| compound | symmetry | theory | density [g/cm³] | energy above competing phases [meV/atom] | cohesive energy [eV/atom] |
|---|---|---|---|---|---|
| Mg2TaO4 | Pmma | DFT (r2SCAN) | 6.17 | 88 | 6.16 |